## h-boron nitride, C_N-C_N associate, at the measured lattice, charge -1, spin 1/2, about C2v symmetry, nucleus: B with 2 N at 1.45 to 1.46 Å and 1 C at 1.48 Å, 1.48 Å from the atom with the most spin, mean of 2 alike
hybrid DFT (HSE06) results
remark: in a test radical the isotropic part was over 25% off the all-electron value
isotropic ¹¹B hyperfine coupling a: -10.6 MHz
axial ¹¹B hyperfine coupling b (A∥ = a + 2b): -1.90 MHz